Task: estimate the HSE06 hybrid DFT result for a vacancy–vacancy defect pair (V_{Ti}–V_{O}) in anatase TiO2 (charge -1, spin 1/2, about Cs symmetry, nucleus: Ti with 6 O at 1.80 to 2.18 Å, 1.98 Å from the atom with the most spin, mean of 2 alike) (remark: this charge is never the stable one).
Answer: smallest-magnitude principal value of the ⁴⁷Ti hyperfine tensor 4.18 MHz, principal titanium-47 hyperfine parameter of intermediate magnitude 4.53 MHz, ⁴⁷Ti principal hyperfine coupling constant (largest in magnitude) 4.77 MHz and core-polarization contribution to the ⁴⁷Ti isotropic hyperfine coupling -1.43 MHz

Task: estimate the HSE06 hybrid DFT result for a tantalum interstitial in 4H-SiC [P63mc] (4H polytype, charge 0, spin 1/2, about C3v symmetry, nucleus: C with 4 Si at 1.86 to 1.88 Å, 3.72 Å from the atom with the most spin, mean of 3 alike).
Answer: smallest-magnitude principal value of the ¹³C hyperfine tensor 8.72 MHz, ¹³C hyperfine tensor eigenvalue with the second-largest absolute value 8.97 MHz, ¹³C hyperfine principal value Azz (largest in magnitude) 10.6 MHz and core contribution to A_iso(¹³C) -0.33 MHz

Q: What does HSE06-D3(BJ)//r2SCAN+rVV10 give for the etch step (*O)SiF3 + H2O(g) → *OH + SiF3(OH)(g) (H2O breaking the last Si-O back bond; once the site has reacted with 2 HF) on α-cristobalite SiO2(101) with 4.9 F per nm² (1.63 nm² cell) (remark: r2SCAN+rVV10 missed its lab check on barriers)?
A: The E(TS) − E(adsorbed reactants) is 1.36 eV, the ETS (relative to separated reactants) is 0.86 eV and the activation energy of the reverse reaction starting from the adsorbed products is 1.22 eV.

Task: estimate the LAK on r2SCAN geometries result for a Zn atom (bonded to 4 O; 2.57 Å from the defect) at interstitial H (charge +1; as a hydroxyl; nearest metals Zn at 2.5 Å, Zn at 2.5 Å, Zn at 2.5 Å, Zn at 2.6 Å and Zn at 2.7 Å) in non-crystalline In-Zn oxide of metal composition In:Zn = 1:5 (remark: such values missed their lab check; a learned potential made the glass).
Answer: zinc-67 quadrupolar coupling C_Q 17.7 MHz

Task: estimate the HSE06 on r2SCAN geometries result for an O atom (bonded to 2 Ga and 1 Zn; 3.74 Å from the defect) at interstitial H (charge +1; as a hydroxyl; nearest metals Ga at 2.3 Å, Zn at 2.6 Å, Zn at 2.9 Å, Zn at 3.6 Å and Zn at 3.6 Å) in low-density a-InGaZnO4 model with ρ = 5.53 g·cm⁻³ (remark: such values missed their lab check; a learned potential made the glass; includes a lasting rearrangement of the glass).
Answer: ¹⁷O C_Q 6.01 MHz

Q: What does r2SCAN+rVV10 give for boron-doped wurtzite GaN (2.08% of cation sites) (stress-free, one quasi-random Ga47BN48 cell) (remark: this method missed its lab check)?
A: The high-frequency dielectric constant perpendicular to the c axis is 5.38 and the extraordinary component of the high-frequency dielectric tensor, E ∥ c is 5.54.

Q: What does DFT (PBEsol) give for ε-HfH2 [I4/mmm]?
A: The cell parameter a is 3.465 Å and the lattice parameter c is 4.235 Å.
Experimentally, it has a = 4.882 Å (tetragonal, 298 K, face-centred tetragonal cell).

Q: What does HSE06 (partly with r2SCAN force constants) + T-matrix and Boltzmann transport give for zinc-site titanium in ZnO (charge +2, no free-carrier scattering, 1e20 defects/cm³) (remark: the same calculation in r2SCAN missed its lab check on dopants that give free carriers; the defect's scattering is probably a little low)?
A: The mean inverse phonon lifetime at 1.5 THz from defect-induced force-constant changes alone is 1.2 ns⁻¹, the mean inverse phonon lifetime at 2 THz from defect-induced force-constant changes alone is 3.9 ns⁻¹, the mean inverse phonon lifetime at 3 THz from defect-induced force-constant changes alone is 39 ns⁻¹ and the mean inverse phonon lifetime at 4 THz from defect-induced force-constant changes alone is 55 ns⁻¹.

Q: What does PBE0-D3(BJ)/SMD//B3LYP-D4 with no outer waters give for the aqueous conversion of [In(C5H7NO4)(H2O)3]⁺ (distorted octahedral, singlet, ligand bound by 1 amine N and 2 carboxyl O) to [In(C5H7NO4)(H2O)4]⁺ (pentagonal bipyramidal, singlet, ligand bound by 1 amine N and 2 carboxyl O) (balanced by liquid water; ligand, in any protonation state: L-glutamate) (remark: not checked against measurements)?
A: The ΔG° at 25 °C is 29.3 kJ/mol.

Task: estimate the r2SCAN ΔSCF on r2SCAN+rVV10 geometries result for a surface O atom (bonded to H and 3 Hf; donating an H bond to O; 1.5 Å below the adsorbate-free surface's top heavy atom) beside reacted HCOOH (split into CHO2 (on Hf) and H (on O)) on (-111)-oriented monoclinic HfO2 with a hydroxylated surface holding 2.3 terminal OH, 2.3 bridged OH and 2.3 H2O per square nanometre (coverage 0.76 per nm²) (remark: its lab check passed, but had no case like this; other products may be lower).
Answer: O 1s XPS binding energy referred to the vacuum level of the surface before adsorption and calibrated to a single measured peak 536.33 eV, ΔBE(O 1s) vs. the substrate peak 1.59 eV, initial-state O 1s chemical shift referenced to the substrate signal 0.86 eV and relaxation contribution to the O 1s chemical shift with respect to the substrate peak 0.73 eV

Q: What does r2SCAN-D4//ωB97X-D3(BJ) give for gaseous IrF3(OH) (name: trifluoro(hydroxo)iridium) (remark: not checked against measurements)?
A: The vertical electron affinity EA_v is 3.04 eV, the adiabatic electron affinity (EA_a) is 3.39 eV and the E(neutral) − E(anion) at the anion's equilibrium geometry is 3.69 eV.

Q: What does ωB97M-V/C-PCM//B3LYP-D4 give for the splitting of the Si–Si bond of the Si model cluster SiH3-SiH3 on reaction with the NH2O⁻ anion under aqueous conditions (3 further explicit waters, etchant at 1 mol/L) (remark: this method missed its lab check)?
A: The ΔG of the reactant complex vs. separated reactants (25 °C) is 18.5 kJ/mol and the product-complex free energy at 25 °C, referenced to the free reactants is -83.7 kJ/mol.

Task: estimate the DD-RSH-CAM result for tin-site potassium in alpha-SnO [P4/nmm] (remark: this method missed its lab check).
Answer: most positive stable charge state 0.00 e and lowest stable charge state -1 e

Task: estimate the rev-vdW-DF2 result for MoHCp adsorbed on Mo(321).
Answer: net charge of the adsorbed species by Bader analysis -1.32 e, ΔΦ (after minus before adsorption) at one adsorbate per 1.11 nm² -0.37 eV and top harmonic vibrational frequency of the adsorbed species 3070 1/cm

Q: What does BEEF-vdW on rescaled rev-vdW-DF2 geometries give for P_Ti in C49-TiSi2(021) (Si termination, site depth 4.2 Å) (axes a < c < b, P relaxes off the site) (remark: the same calculation in rev-vdW-DF2 missed its lab check on pure metals; the real surface would probably be partly covered by its own adatoms)?
A: The substitutional impurity formation energy (μ_P set by gaseous PH3 minus 3/2 H2, μ_Ti by bulk solid Ti) is 3.99 eV.

Task: estimate the r2SCAN with HSE06 band edges result for an iron interstitial in GaN (in the growth that favours it most, with chemical potentials relative to the elements of -0.09 eV for Fe) (remark: a lower state may be missing; not checked against measurements).
Answer: formation energy at the VBM for charge state +2 1.61 eV, formation energy at the VBM for charge state +1 3.35 eV, formation energy at the VBM for charge state 0 6.32 eV, formation energy at the VBM for charge state -1 10.53 eV and formation energy with the Fermi level at midgap 4.82 eV

Task: estimate the ωB97M-V//r2SCAN+rVV10 with a CCSD(T) cluster correction result for the etch step (*Si)SiH3 + HCl(g) → *SiH + SiH3Cl(g) (HCl breaking the last Si-Si back bond) on Si(111), with one H on each top Si atom (1.15 nm² cell) (remark: not checked against measurements).
Answer: adsorption energy of the reactant in the initial state, negative when bound -0.14 eV, reaction energy from the separated reactants to the separated products -0.57 eV, reaction energy before product desorption, relative to the separated reactants -0.77 eV and E_des(product) 0.21 eV

Q: What does rev-vdW-DF2 give for the reaction AlCl* + H* → Al* + HCl* on Al-terminated Al3Ta(110) (remark: this method puts whole depositions too far uphill)?
A: The reaction energy for separately adsorbed reactants and products is 1.00 eV.

Task: estimate the TASK result for dangling bond on a silicon atom with two Si and one O nearest neighbors, in the vicinity of the HfO2/Si(001) interface (0.5 Å into the Si from interface 1, the upper (001) face of Si against HfO2) (remark: one site in one model; the same calculation in HSE06 failed its lab check).
Answer: defect level (0/-1) above EV of silicon 0.91 eV

Task: estimate the rev-vdW-DF2 result for Ti(CH3C(CH2)CH3)(CH3)Cl2 adsorbed on Al-terminated γ-TiAl(110) (remark: this method missed its lab check; some starts fell apart, so it may be short-lived).
Answer: formation energy relative to Ti(s), CH4(g), HCl(g) and H2(g) -0.71 eV

Q: What does B2GP-PLYP-D3(BJ)//ωB97X-D3(BJ) give for gaseous Hacnac (name: 4-methylamino-3-penten-2-one) (remark: more diffuse functions might bind the anion more; the ion is at best metastable; a dipole-bound anion wouldn't show in this basis)?
A: The adiabatic electron affinity (EA_a) is -0.48 eV.

Q: What does RPBE//r2SCAN+rVV10 give for the etch step *Ir + *F → IrF(g) (the Ir is an adatom, and takes F from the terrace) on Ir(111) with a terrace F coverage of 1.0 nm⁻² (1.02 nm² cell) (remark: not checked against measurements; its electronic state is in doubt; the open-shell product is less sure)?
A: The E_des(product) is 3.80 eV.

Q: What does transition-state theory on optB88-vdW//r2SCAN+rVV10 give for the reaction HfI4 → HfI3* + I* at a full inhibitor layer of butylphosphonic acid (bound by BuPO3H2 → PC4H10O3* + ½ H2; 5.7 per nm²) on bare Ru(0001) slab (1.57 nm² cell, gas at 10 Pa) (remark: not checked against measurements; from a constrained structure, not a true saddle; the inhibitors move aside, over an unknown barrier; the reference layer relaxed to a lower form; with estimated vibrations)?
A: The log10 of the forward rate constant from the adsorbed state (s⁻¹) at 250 °C is -54.7.

Task: estimate the ωB97M-V/SMD//B3LYP-D4 result for the aqueous cleavage of the Mo-O bond of MoO2(OH)-OMoO2OH (a cluster model of MoO3) by H2SO4 (3 further explicit waters, etchant at 1 mol/L, its parts already together, a path on which the metal first binds the new group) (remark: this method missed its lab check; includes the metal's uptake of water; the metal may hold too few waters; forms with a further bridge, which can be much lower, were left out).
Answer: ΔG of the reactant complex vs. separated reactants (25 °C) 22.4 kJ/mol, Gibbs energy of activation Δ‡G for TS1 measured from the isolated reactants (formation of the Mo-O bond, 25 °C) 44.7 kJ/mol, ΔG(INT) relative to isolated reactants (bond unbroken, new metal-bound group other than H₂O, T = 25 °C) -5.0 kJ/mol and product-complex free energy at 25 °C, referenced to the free reactants 45.0 kJ/mol

Task: estimate the PBE0-D3(BJ)//ωB97X-D3(BJ) result for gaseous GeCl2(py) (name: dichloro(pyridine)germanium) (remark: not checked against measurements).
Answer: vertical ionization potential 8.63 eV, adiabatic ionization energy 7.92 eV, vertical electron affinity EA_v 0.66 eV, adiabatic electron affinity (EA_a) 1.15 eV and E(neutral) − E(anion) at the anion's equilibrium geometry 1.50 eV

Q: What does DD-RSH-CAM give for a ruthenium interstitial in t-ZrO2 (remark: a lower state may be missing; this method missed its lab check on levels)?
A: The PL band width W(300 K) for electron capture by the +3 state is 0.66 eV.

Q: What does scalar-relativistic CCSD(T) give for an isolated pair of neutral He and Cl atoms (lowest electronic state found, head-on collision, by centre-of-mass energy) (remark: not checked against measurements)?
A: The minimum interatomic separation R_min in a collision at 1 eV is 1.732 Å, the minimum interatomic separation R_min in a collision at 3 eV is 1.418 Å, the minimum interatomic separation R_min in a collision at 10 eV is 1.058 Å, the minimum interatomic separation R_min in a collision at 30 eV is 0.761 Å, the minimum interatomic separation R_min in a collision at 100 eV is 0.531 Å and the minimum interatomic separation R_min in a collision at 300 eV is 0.3495 Å.

Q: What does ωB97M-V without VV10//ωB97X-D3(BJ) give for gaseous C(OH) (name: hydroxocarbon) (remark: not checked against measurements)?
A: The rotationally averaged electronic polarisability in the static limit is 2.86 Å^3.

Task: estimate the DFT-LDA result for wurtzite-type GaN with magnesium substituted on 8.33% and zirconium on 8.33% of the cation sites (stress-free, one quasi-random Ga40Mg4Zr4N48 cell, lowest unconstrained path found for polarization reversal in 48 formula units) (remark: not checked against measurements).
Answer: polarisation switching barrier 102.6 meV per formula unit

Task: estimate the DFT (PBEsol) result for a vacancy on the aluminum sublattice in Os2Al3 [I4/mmm] (remark: the same calculation in r2SCAN missed its lab check on diffusion in compounds; uses lower magnetic states in which it wasn't relaxed).
Answer: activation energy for migration within the ab plane 0.89 eV, sum of defect formation energy and basal-plane migration barrier, stoichiometric crystal at 300 °C 3.26 eV, migration energy Em (∥ c) 2.13 eV and activation energy for diffusion along c (formation + migration), stoichiometric crystal at 300 °C 4.50 eV

Q: What does r2SCAN-D4//PBE0-D3(BJ) give for the gas-phase reaction Zr(NHMe)(NMe2)3 → Zr(NMe2)3 + NHMe (remark: not checked against measurements)?
A: The BDE at 298 K is 360.0 kJ/mol.

Q: What does r2SCAN+rVV10 give for a Pca2_1 Hf0.5Zr0.5O2 (011) slab in vacuum (8 cation layers) (polar axis c, Hf and Zr in alternate planes, with 1 HF taken up on each face per 37 Å² cell) (remark: not checked against measurements; it may have no barrier to the lower form; only metastable)?
A: The average cation Bader charge in cation layer 7 (counted from the positive polar surface) is 2.66 e and the average cation Bader charge in cation layer 8 (counted from the positive polar surface) is 2.67 e.